Simulation summary

* monoclinic GeSiN₂O [Cc]: HSE06 minimum atomic pair distance r_min 1.620 Å